Within r2SCAN, the H_{i}–v_{Hf} complex in m-HfO2 (overall spin moment 0 μB when the defect charge is +1, 1 μB when it is 0, metastable arrangement when it is 0) is found to have a mass-weighted displacement ΔQ between the charge states (+1/0) of 5.16 amu^½ Å and a largest displacement of an atom between the charge states (+1/0) of 0.68 Å.
Within HISS, the v_{N}–Zn_{Ga} complex in GaN (total magnetization (μB): 0 for q = +2, 1 for q = +1) (remark: one charge is never the lowest (negative U)) is found to have a mass-weighted displacement ΔQ between the charge states (+2/+1) of 3.88 amu^½ Å and a largest displacement of an atom between the charge states (+2/+1) of 0.25 Å.
Within HISS, Sn on Si's site next to Zn on Si's site in diamond cubic Si (Fd-3m) (net spin 0 μB at charge 0 and 1 μB at charge -1) is found to have a mass-weighted displacement ΔQ between the charge states (0/-1) of 1.54 amu^½ Å and a largest displacement of an atom between the charge states (0/-1) of 0.09 Å.
Within HSE06, the v_{Zn}–Ag_{Zn} complex in OZn (total magnetization (μB): 1 for q = -2, 0 for q = -3) (remark: the pair isn't bound at some charges) is found to have a mass-weighted displacement ΔQ between the charge states (-2/-3) of 5.29 amu^½ Å and a largest displacement of an atom between the charge states (-2/-3) of 0.54 Å.
Within DD-r2SCAN, the v_{Si}–Sc_{Si} complex in 4H-CSi (h and k Si sites, moment 2 μB for q = -1 and 3 μB for q = -2, metastable structure for q = -1) (remark: the same atoms are lower as another defect; may be a broken-symmetry spin state; the spin is unsure; the pair isn't bound at some charges) is found to have a mass-weighted displacement ΔQ between the charge states (-1/-2) of 0.62 amu^½ Å and a largest displacement of an atom between the charge states (-1/-2) of 0.08 Å.
Within DD-r2SCAN, Te_{O} in alpha-Al2O3 (total magnetization (μB): 0 for q = +2, 1 for q = +1) is found to have a mass-weighted displacement ΔQ between the charge states (+2/+1) of 2.75 amu^½ Å and a largest displacement of an atom between the charge states (+2/+1) of 0.25 Å.
P on Ge's site next to P on Ge's site in diamond-cubic Ge (Fd-3m) (net spin 0 μB at charge +2 and 1 μB at charge +1) was studied in DD-r2SCAN (remark: the pair isn't bound at some charges), where its mass-weighted displacement ΔQ between the charge states (+2/+1) equals 3.61 amu^½ Å and its largest displacement of an atom between the charge states (+2/+1) equals 0.21 Å.
C_{i} in monoclinic O2Zr (overall spin moment 1 μB when the defect charge is -3, 0 μB when it is -4, metastable arrangement when it is -3) was studied in r2SCAN (remark: one charge is never the lowest (negative U); the same atoms are lower as another defect), where its mass-weighted displacement ΔQ between the charge states (-3/-4) equals 5.77 amu^½ Å and its largest displacement of an atom between the charge states (-3/-4) equals 0.49 Å.